Computed values

[r2SCAN] IrAl in Pm-3m, I at a vacancy trap on the Ir sublattice, I adjacent to 8 Al and 6 Ir (remark: the real crystal is probably full of vacancies, unlike this ideal one): shortest I-Al distance = 2.74 Å, shortest I-Ir distance = 3.02 Å, distance of I from the nearest ideal Ir site (a vacated one) = 0.00 Å